Simulation summary

laitakarite (Bi₄Se₃), beryllium-for-bismuth substitution (BeBi) (3-fold site), 1 out of 16 by rVV10 → substitution energy 2.04 eV